First-principles data

Crystal	Space group	System	Theory	E_surf [J/m²]
Pd3Ag8	C2/m	(100) surface, 8.6 Å film	DFT (PBEsol)	1.4